At the PBEsol level, Ge5Si9 in R3m (+1.5% uniaxial strain along [0001]) shows a mean electron mass of 0.27 m_e.

According to HSE06@PBE, Hf3SnO8 in Pmm2 has a computed band gap of 4.22 eV.

At the PET-OMat-S (machine-learned potential) level, LuGa3 in Pm-3m (+4.5% uniaxial strain along [111]) (remark: without LO-TO splitting) shows a top optical phonon of 172 cm-1.

According to PBE+D3, MgCd3Te4 in P3m1 (+3% uniaxial strain along [11-20]) has a volume of 34.3 Å³/atom.

According to PBEsol, Pb7C4Ge3 in R3m (at 3 GPa) has a density of states within about 0.4 eV of the Fermi level of 0.372 states/eV per atom.

At the PBEsol level, gray arsenic in R-3m (remark: without LO-TO splitting) shows a top optical phonon of 234 cm-1. When As (R-3m) is measured, the highest zone-centre phonon is 257 cm⁻¹ (A1g mode, crystalline arsenic, Raman).

At the MACE-MPA-0 (machine-learned potential) level, Fe3RhN in Pm-3m shows a bulk modulus of 150 GPa.

According to PBEsol, Ni3Ag3Al2 in Pmm2 (-1% biaxial strain in the (001) plane) has a density of states within about 0.2 eV of the Fermi level of 0.542 states/eV per atom.

At the PBE level, a sheet of SnPtSe4 (+1.2% uniaxial strain in its plane, at right angles to a shortest lattice vector) (remark: without LO-TO splitting) shows a top optical phonon of 226 cm-1.

According to r2SCAN, Cd2Ge in Fm-3m has a density of states within about 0.2 eV of the Fermi level of 0.208 states/eV per atom, a mean Fermi velocity of 9.616 10⁵ m/s, a shear modulus (Hill average) of 14.45 GPa, a Young's modulus (Hill average) of 39.89 GPa, an elastic constant C11 of 71.56 GPa and an elastic constant C12 of 47.84 GPa.

At the r2SCAN level, TiNbRu2 in Fm-3m shows a bulk modulus of 241 GPa.

According to PET-MAD-S 1.6 (machine-learned potential), Li2BaSrF6 in P4/mmm has an energy of formation of -3.82 eV/atom.

According to r2SCAN, cubic potassium hexachlorostannate in Fm-3m (+1% uniaxial strain along [111]) has a lattice constant a of 10.02 Å, a density of 2.707 g/cm³, a mean distance to the nearest neighbour of 2.683 Å, a shortest distance from Sn to its first shell of neighbours of 2.442 Å, a longest distance from Sn to its first shell of neighbours of 2.442 Å and a mean transverse strain of -0.217 %. Measurements on unstrained K2SnCl6 (Fm-3m) find a density of 2.7 g/cm³ (specific gravity). Measurements on unstrained K2SnCl6 (cubic, Fm-3m) find a = 10 Å.

According to PET-OMat-S (machine-learned potential), TaNbC2 in P-6m2 (-1.2% biaxial strain in the (11-20) plane) has an energy relative to the unstrained cell of 6.080 meV/atom and a mean in-plane stress, positive in tension of -6.946 GPa.

At the PBEsol level, Si2CO6 in C222 (at 2.5 GPa) shows a mean electron mass of 0.55 m_e.

At the MACE-MPA-0+D3(BJ) (machine-learned potential) level, beta-indium monoselenide (+1.6% biaxial strain in the (0001) plane, other dimensions held) shows a lowest optical phonon at the zone centre (negative if imaginary) of 16.62 cm⁻¹.

At the PBEsol level, PbGe4 in I-4m2 (+3.6% biaxial strain in the (001) plane) shows a computed band gap of 0.00 eV.

According to PBEsol, InGaAl2P4 in P1 has an energy of formation of -0.42 eV/atom.

According to PBE, Ag3Cu9Sn4 in Pm (+3% uniaxial strain along [001]) has a lattice constant a of 5.723 Å, a lattice constant b of 4.398 Å, a lattice constant c of 10.20 Å, a density of 8.865 g/cm³, a mean distance to the nearest neighbour of 2.680 Å and a shortest distance from Sn to its first shell of neighbours of 2.703 Å.

According to PBEsol, MnCoNi6 in P4/mmm (remark: without LO-TO splitting) has a top optical phonon of 291 cm-1.

At the PET-OMat-S (machine-learned potential) level, Cu3PS2Se2 in C2 (+2.25% shear strain between [100] and [010]) shows an energy relative to the unstrained cell of 1.267 meV/atom and a shear stress of 0.975 GPa.

According to HSE06@PBE, Ga3PAs2 in P3m1 (-0.75% biaxial strain in the (0001) plane) has a computed band gap of 1.37 eV.

According to PBEsol, CoPdPAs in Pmm2 has a computed band gap of 0.00 eV.

According to WC, a sheet of CoCl2 (+2% uniaxial strain along a shortest lattice vector) has an ionization energy of 6.25 eV.